Computed values

Crystal	System	Theory	Remark	Transition level above valence band of amorphous SiO2 (0/-1) [eV]	Transition level below conduction band of amorphous SiO2 (0/-1) [eV]	Transition level above valence band of 4H-SiC (-1/-2) [eV]	Transition level below conduction band of 4H-SiC (-1/-2) [eV]	Transition level above valence band of amorphous SiO2 (-1/-2) [eV]	Transition level below conduction band of amorphous SiO2 (-1/-2) [eV]
C interstitial at SiO2/4H-SiC interfaces on the two polar faces	6.8 Å into the 4H-SiC from interface 1, the Si face, (0001), of 4H-SiC against SiO2, bonded to 1 C + 2 Si at charge +2, bonded to 1 C + 3 Si at charge -2	HSE06	one site in one model; this method missed its lab check	4.46	3.01	2.76	0.38	4.83	2.64